Simulation summary

Within ωB97M-V without VV10//ωB97X-D3(BJ), gaseous CoH (name: cobalt monohydride) (remark: not checked against measurements) is found to have an electronic contribution to the mean static polarizability of 6.48 Å³.
c-[C(C(C)(CH2))CHCHC(CH2)CHCH]* + O* → c-[C(C(C)(CH))CHCHC(CH2)CHCH]* + OH* on Ru(0001) was studied in harmonic transition-state theory on r²SCAN+rVV10//rev-vdW-DF2 (remark: the same calculation in rev-vdW-DF2 missed its lab check on barriers), where its log10 k_fwd (s⁻¹ per site, unit coverages) at 200 °C equals -5.1, its log10 k_fwd (s⁻¹ per site, unit coverages) at 300 °C equals -1.8, its log10 k_fwd (s⁻¹ per site, unit coverages) at 400 °C equals 0.4 and its base-10 logarithm of the per-site reverse rate constant in s⁻¹ at 300 °C and unit coverages equals 4.8.
Within HSE06 ΔSCF on r²SCAN+rVV10 geometries, a surface Si atom (bonded to 4 O, and to N of the adsorbate; 1.4 Å below the adsorbate-free surface's top heavy atom) beside intact adsorbed SiMe3(NHSiMe3) on dried amorphous SiO2, with strained, exposed Si and 1.4 free OH per nm² (coverage 0.69 per nm²) (remark: its lab check passed, but had no case like this; one small patch, and a learned potential made the glass; the surface is metastable, as it has a lower form) is found to have a Si 2p3/2 core-level binding energy (CLBE, from the surface's pre-adsorption vacuum level, aligned to one measured peak) of 109.15 eV and a Si 2p3/2 BE shift from the substrate signal of 0.30 eV.
Within RPBE//rev-vdW-DF2, the elementary step MoO2Cl2* + * → MoO2Cl* + Cl* on tetragonal MoSi2(112) with Si termination (remark: this method puts whole depositions too far uphill; the surface itself rearranges) is found to have an energy of reaction with all species adsorbed separately of -1.35 eV.
Zinc incorporated on the carbon sublattice in 4H-SiC (4H, C(h) site, charge state +1, 3 unpaired electrons, free-carrier scattering neglected, defect concentration 1×10²⁰ cm⁻³) was studied in PBEsol (partly with r²SCAN force constants) + T-matrix and Boltzmann transport (remark: the same calculation in r2SCAN missed its lab check on dopants that give free carriers; the defect's scattering is probably a little low; leaves out scattering by the defect's spin or reorientation; from a small supercell, whose images affect the defect strongly), where its ⟨τph-def⁻¹⟩ at 2 THz (IFC perturbation only) equals 0.34 ns⁻¹, its ⟨τph-def⁻¹⟩ at 3 THz (IFC perturbation only) equals 2.0 ns⁻¹, its ⟨τph-def⁻¹⟩ at 4 THz (IFC perturbation only) equals 8.8 ns⁻¹, its ⟨τph-def⁻¹⟩ at 6 THz (IFC perturbation only) equals 260 ns⁻¹, its ⟨τph-def⁻¹⟩ at 8 THz (IFC perturbation only) equals 130 ns⁻¹ and its ⟨τph-def⁻¹⟩ at 12 THz (IFC perturbation only) equals 110 ns⁻¹.
gaseous HfH(N(CH3)2)2Cp was studied in ωB97X-D3(BJ), where its electric dipole moment equals 1.88 D.
Within HSE06 (relaxed in HSE06), F on O's site in amorphous InGaZnO4 of low density (4.75 g/cm³) (at an O site originally bonded to Ga at 1.82 Å, In at 2.15 Å, In at 2.16 Å) (remark: a learned potential made the glass; not checked against measurements; one site in one model; includes a lasting rearrangement of the glass) is found to have a transition level ε(-/+) measured down from the CBM of 0.03 eV.
gaseous SiI3CH2CHCH2 was studied in PBE0-D3(BJ), where its μ equals 1.49 D, its orbital energy of the HOMO, ε_HOMO equals -7.47 eV, its calculated HOMO–LUMO energy gap equals 5.58 eV, its zero-point energy, E_ZPE equals 194.5 kJ/mol and its S° at 298 K equals 459 J/(mol K).
Within PW6B95-D3(BJ)//ωB97X-D3(BJ), the product complex of the gas-phase ligand exchange Pt(CH3)2(cod) + BH3 → PtH(CH3)(cod) + BH2CH3 (singlet; cod: 1,5-cyclooctadiene) (remark: not checked against measurements) is found to have a ΔH(298 K) relative to separated reactants of -138.5 kJ/mol.
An O atom (bonded to 3 In and 1 Ga; 3.32 Å from the defect) at an O vacancy (charge +2; the missing O was bonded to 3 In; nearest metals In at 2.6 Å, In at 2.6 Å, In at 2.7 Å, In at 3.1 Å and In at 3.5 Å) in In-Ga-Zn oxide (amorphous, 3:1:1 metal atomic ratio) was studied in LAK on r²SCAN geometries (remark: such values missed their lab check; a learned potential made the glass), where its NQCC C_Q for ¹⁷O equals -1.48 MHz.
An O atom (bonded to 1 In, 1 Ga and 1 Zn; to 1 In, 1 Ga and 2 Zn without the defect; 3.25 Å from the defect) at interstitial H (charge -1; as a hydroxyl; nearest metals Ga at 2.4 Å, In at 2.6 Å, Zn at 2.9 Å, Ga at 3.1 Å and Ga at 3.3 Å) in In-Ga-Zn oxide (amorphous, 1:1:2 metal atomic ratio) was studied in LAK on r²SCAN geometries (remark: such values missed their lab check; a learned potential made the glass; metals trap two of the electrons, and in HSE06 such forms are almost never as stable as charge +1; includes a lasting rearrangement of the glass; the sign means little, as η is near 1), where its NQCC C_Q for ¹⁷O equals 4.05 MHz.
Within HSE06, a gold interstitial in m-HfO2 (most favourable atomic arrangement for each defect charge) (remark: not checked against measurements) is found to have a shift of the defect formation energy on -1.5% hydrostatic volume change, q = +3, Fermi level pinned at the valence band maximum of 260 meV, a shift of the defect formation energy on +1.5% hydrostatic volume change, q = +3, Fermi level pinned at the valence band maximum of -305 meV, an E_form(ε_biax = -2%) − E_form(ε_biax = 0), (001) plane, q = +3, EF = EV of 441 meV, an E_form(ε_biax = +2%) − E_form(ε_biax = 0), (001) plane, q = +3, EF = EV of -542 meV, a change in defect formation energy at -1% strain under uniaxial stress along [100], charge state +3, Fermi level at the VBM of 66 meV and a change in defect formation energy at +1% strain under uniaxial stress along [100], charge state +3, Fermi level at the VBM of -74 meV.
Within r²SCAN+rVV10, Ba/Ta co-substituted Hf0.5Zr0.5O2 (monoclinic, P21/c) with cation fractions of 6.25% and 12.5%, respectively (zero stress, one Hf13Zr13Ta4Ba2O64 special quasirandom structure (SQS)) (remark: not checked against measurements; the monoclinic phase is strongly distorted) is found to have a mean high-frequency relative permittivity of 4.74.
Al(CH3)2Cl adsorbed on Al-terminated γ-TiAl(110) precovered with 8.8 Cl per nm² (slab area 1.37 × 10⁻¹⁴ cm² per cell) was studied in rev-vdW-DF2 (remark: the surface itself rearranges; the layer rearranges into a lower form than its reference; an adsorbed state may be short-lived; the search may have missed a lower arrangement of the layer; may include a further rebuilding of the surface; the layer is metastable), where its aluminum–carbon bond length in the adsorbate equals 1.95 Å and its aluminum–chlorine bond length in the adsorbate equals 2.14 Å.
Within PBEsol, a single Ru atom adsorbed on the Cu(111) surface at a biaxial tensile strain of 1.5% (remark: not checked against measurements) is found to have a surface migration energy by the hopping mechanism, easiest direction of 0.018 eV.
Within RPBE//rev-vdW-DF2, *CH2NH2 → *CH2 + *NH2 on the Al-terminated (110) facet of Al3Ti (remark: not checked against measurements) is found to have an energy of reaction with all species adsorbed separately of -0.58 eV.
a layer of atomic H on the W(110) surface (hydrogen coverage 15.8 nm⁻²) was studied in r²SCAN+rVV10 on rescaled rev-vdW-DF2 geometries (remark: the same calculation in rev-vdW-DF2 missed its lab check on pure metals), where its mean adsorption energy per H atom (H taken from gaseous ½ H2, negative if exothermic) equals -0.73 eV.
Within HSE06, a sodium interstitial in AlSb (each chemical potential set to the energy per atom of the pure element) (remark: a lower state may be missing; not checked against measurements) is found to have a formation energy (EF = Eg/2) of 0.44 eV, a ground-state defect charge for EF − EV = Eg/2 of 1 e and an E_form at the VBM (q = +1) of -0.44 eV.
Al on Ga's site next to interstitial N in wurtzite GaN (P63mc) (charge +2, spin 1/2, about C1 symmetry, nucleus: N with 1 N at 1.18 Å and 1 Al at 1.91 Å, part of the defect and with the most spin) was studied in r²SCAN on HSE06 geometries, where its ¹⁴N nuclear quadrupole coupling constant equals 5.06 MHz and its integrated spin magnetization in the atom's Voronoi volume equals 0.519 electrons.
Within r²SCAN-D4/SMD//B3LYP-D4, aqueous Si-Ge oxidation by CH3CO3H (SiGe cluster model: SiH2(OH)-Ge(GeH3)3) (extra explicit H2O: 3, etchant: 1 mol/L, reaction type: multistep oxidation) (remark: this method missed its lab check; the change with temperature is unreliable; ωB97M-V's barriers for Ge and SiGe are far above those from measured etch rates) is found to have a per-bond log10 TST rate (rate in s⁻¹) for 1 M etchant at T = 80 °C of 2.7.
Within PBEsol on rescaled r²SCAN geometries, B trapped at a vacancy of Ru in RuSi (Pm-3m) (B next to 2 Si and 4 Ru, host Si displaced off the lattice sites) (remark: not checked against measurements) is found to have an Eb of interstitial B to the vacancy (no ZPE, Eb > 0 for attraction) of 0.72 eV and a B–vacancy binding energy (relative to interstitial B, positive for attraction, with r2SCAN ZPE correction) of 0.73 eV.
Interstitial C next to interstitial H in C (Fd-3m) (charge -1, atom: C with 3 C at 1.31 to 1.41 Å, bonded to the defect's own C) was studied in PBEsol ΔSCF on r²SCAN geometries (remark: such values missed their lab check), where its C 1s XPS chemical shift relative to the defect-free host equals -5.91 eV.
Within transition-state theory with Eckart tunneling on ωB97M-V//ωB97X-D3(BJ), the gas-phase silylation WH2Cp2 + SiH2Cl2 → WH(SiHCl2)Cp2 + H2 (remark: not checked against measurements) is found to have a log10 of the high-pressure-limit rate constant (cm³ molecule⁻¹ s⁻¹) at 100 °C of -35.4, a log10 of the high-pressure-limit rate constant (cm³ molecule⁻¹ s⁻¹) at 200 °C of -31.3, a log10 of the high-pressure-limit rate constant (cm³ molecule⁻¹ s⁻¹) at 300 °C of -28.5 and a log10 of the high-pressure-limit rate constant (cm³ molecule⁻¹ s⁻¹) at 400 °C of -26.5.
Within r²SCAN, O at a vacancy trap on the Al sublattice of AlSc (Pm-3m) (remark: not checked against measurements) is found to have a log₁₀(N_vac/N_host) for a trapped O fraction of 0.5 at T = 100 °C of -8.9, a log₁₀(N_vac/N_host) for a trapped O fraction of 0.5 at T = 400 °C of -5.2 and a log₁₀(N_vac/N_host) for a trapped O fraction of 0.5 at T = 800 °C of -3.4.